Formula & Symmetry & System & Method & Result \\
\hline
W2Mo & No. 69 & - & PET-MAD-S 1.6 (machine-learned potential) & softest optical mode frequency at q = 0 (negative if unstable) 109.4 cm^-1 \\
Al3BN4 & No. 215 & (001) biaxial strain, ε = +2.4% & GGA-PBEsol & softest optical mode frequency at q = 0 (negative if unstable) 323.5 cm^-1; average high-frequency dielectric constant 4.947; directionally averaged long-wavelength refractive index 2.224; birefringence (ne − no) 0.003 \\
Ba2ZrSnO6 & No. 123 & - & SevenNet-l3i5 (machine-learned potential) & softest optical mode frequency at q = 0 (negative if unstable) 79.42 cm^-1 \\
RuWO5 & Amm2 & - & CHGNet 0.3.0 (machine-learned potential) & softest optical mode frequency at q = 0 (negative if unstable) 69.83 cm^-1 \\